r²SCAN+rVV10 predicts that the (20-21) surface plane of cesium magnesium triiodide (space group P6_3/mmc, No. 194) has a surface energy per unit area of 0.21 J/m^2. DFT-r2SCAN predicts that the (010) surface plane of CaMg2Pt (space group Pnma, No. 62) has a surface energy per unit area of 0.86 J/m^2. DFT-r2SCAN predicts that the (112) surface of CaMgPd (space group Pnma) has a surface energy per unit area of 0.85 J/m^2. r²SCAN+rVV10 gives the (10-12) surface plane of Mg2Se3Sr (space group P-3m1, No. 164) a surface energy per unit area of 0.47 J/m^2.